Simulation summary

Compound & Case & Functional & Remark & Result \\
\hline
the aqueous reaction CH3C(O)OOH + Si(OH)3(Si(SiH3)3) → CH3COOH + Si(OH)3(OSi(SiH3)3) & undissociated molecules at 1 mol/L in pure water, no explicit solvent & DLPNO-CCSD(T)/CBS//B3LYP-D4 plus ωB97M-V/SMD solvation & checked against only a few measurements & G(products) − G(reactants) at 25 °C -517.0 kJ/mol \\
polar Pca2₁ HfO2 containing Mg on 3.12% of cation sites together with compensating O-site vacancies on 1.56% of O sites & (001) film, εxx = εyy = +2%, single SQS cell (Hf31MgO63) & r2SCAN+rVV10 & - & mean polar off-site displacement of the anion sublattice from fluorite 0.251 angstrom \\